r²SCAN gives Ga6CuAc [P4/mmm, #123] a volume of 19.2 Å³/atom.
r²SCAN gives Cu2CeLaGe2 [P-3m1, #164] a volume of 21.6 Å³/atom.